{"compound": "Ag2Ta2(P2O7)3", "space_group": "#176", "method": "r²SCAN", "closest P–O contact distance [Å]": 1.47, "closest Ta–O contact distance [Å]": 1.96, "closest Ag–O contact distance [Å]": 2.42}
{"compound": "Sr4Rh7P6", "space_group": "#229", "method": "r²SCAN", "closest Rh–P contact distance [Å]": 2.47, "closest Sr–Rh contact distance [Å]": 2.99}
{"compound": "YbNiCu4", "space_group": "F-43m", "method": "r²SCAN", "minimum Cu–Cu interatomic distance [Å]": 2.42, "closest Ni–Cu contact distance [Å]": 2.86, "closest Yb–Cu contact distance [Å]": 2.86}
{"compound": "MgHfZn17", "space_group": "#160", "method": "r²SCAN", "minimum Zn–Zn interatomic distance [Å]": 2.48, "closest Mg–Zn contact distance [Å]": 2.91, "closest Hf–Zn contact distance [Å]": 3.00}
{"compound": "Tl3PrPm2Te6", "space_group": "#12", "method": "r2SCAN+rVV10", "closest Pm–Te contact distance [Å]": 3.16, "closest Pr–Te contact distance [Å]": 3.19, "closest Tl–Te contact distance [Å]": 3.42}
{"compound": "Ni5VO4(BO3)2", "space_group": "#26", "method": "r2SCAN+U", "closest B–O contact distance [Å]": 1.37, "closest Ni–O contact distance [Å]": 1.91, "closest V–O contact distance [Å]": 1.92}
{"compound": "PdInGa2", "space_group": "#63", "method": "r²SCAN", "closest Pd–In contact distance [Å]": 2.63, "closest Pd–Ga contact distance [Å]": 2.66}
{"compound": "RbCaMnCl5", "space_group": "#15", "method": "r2SCAN+U+rVV10", "closest Mn–Cl contact distance [Å]": 2.37, "closest Ca–Cl contact distance [Å]": 2.62, "closest Rb–Cl contact distance [Å]": 3.17}